Calculated properties

| compound | space group | case | method | remark | result |
|---|---|---|---|---|---|
| In2NiY(001) surface | Cmcm | 3.6 Å thick film | mBEEF | - | density of states N(E) averaged over approximately EF ± 0.2 eV 1.099 states/eV per atom |
| ordered Sn0.5Ge0.5SSe | Cm | - | TM | doubtful: differences from other cells or methods may come from unequal k-meshes, smearings or other settings | hole conductivity effective mass (directional harmonic mean) 0.596 m0 |
| Sn2In3PtY3(10-10) surface | P-62m | 19.5 Å thick film | PBEsol | - | surface energy 0.78 J m⁻² |
| Ni2Pt7(11-20) surface | P-31m | 9.4 Å thick film | r2SCAN | - | average nearest-neighbor distance 2.619 Å; slab thickness d between the centres of the outermost atoms 8.440 Å; minimum distance between any two atoms 2.576 Å |